Simulation summary

Formula; Space group; System; Functional; Remark; Highest phonon wavenumber at q = 0 (without LO–TO splitting) [cm⁻¹]
Ga4Al2N3P3; P3m1; -; DFT-PBEsol; without LO-TO splitting; 696
La4PAsSb2; P2/m; +0.5% uniaxial strain along [001]; DFT-PBEsol; without LO-TO splitting; 207
BaSr2ZrAl2O9; P-3m1; +0.5% biaxial strain in the (0001) plane; DFT-PBEsol; without LO-TO splitting; 760
Al7PSb6; I-4m2; -; PET-OMAD-S (machine-learned potential); without LO-TO splitting; 374
Sn4Se5; I4/m; on the lattice of Sn4S5; DFT-PBEsol; without LO-TO splitting; 172
MgBeSn2P2As2; P1; +1% biaxial strain in the (001) plane; PET-OMat-S (machine-learned potential); without LO-TO splitting; 511
ferruccite (NaBF4); Cmcm; at 3 GPa; DFT-r2SCAN; without LO-TO splitting; 1123
AgCu2I4; P-42m; +2.4% biaxial strain in the (001) plane; DFT-PBEsol; without LO-TO splitting; 163
Sr2AuAl; R3m; -; DFT-HSE06; without LO-TO splitting; 253
Cs3Au3P2; R-3m; +1.5% uniaxial strain along [11-20]; DFT-PBEsol; without LO-TO splitting; 318
K2NaInF6; I4/m; -; revPBE0; without LO-TO splitting; 494
δ-WN; P-6m2; +2% biaxial strain in the (10-10) plane, other dimensions held; SevenNet-0 (machine-learned potential); without LO-TO splitting; 259
KNaS; P4/nmm; -; DFT-r2SCAN; without LO-TO splitting; 211
LaCu2Zn2; I4/mmm; +3% biaxial strain in the (110) plane; PET-OMAD-S (machine-learned potential); without LO-TO splitting; 178
TiTeHI; R3m; on the lattice of TiSeHI; PET-OMat-S+D3(BJ) (machine-learned potential); without LO-TO splitting; 879
SrCuAgGeSSe3; P1; -; DFT-PBEsol; without LO-TO splitting; 363
zinc indium selenide (ZnIn2Se4); P-42m; -2% biaxial strain in the (001) plane; HISS; without LO-TO splitting; 231
MgHg5Se4Te2; P31m; -; DFT-r2SCAN; without LO-TO splitting; 254
CdZn2STe2; I-4m2; -1.5% uniaxial strain along [001]; DFT-HSE06; without LO-TO splitting; 254
Ba2Bi3; Immm; +1% biaxial strain in the (001) plane; DFT-r2SCAN; without LO-TO splitting; 101
CoGe2; Fm-3m; -; MACE-MPA-0 (machine-learned potential); without LO-TO splitting; 216
TiGe3; I4/mmm; -; DFT (LDA); without LO-TO splitting; 221
1T-hafnium(IV) selenide; -; -1.2% biaxial strain in the (0001) plane; rVV10; without LO-TO splitting; 212
HgZn2Se3; C2; -; PET-OMat-S (machine-learned potential); without LO-TO splitting; 222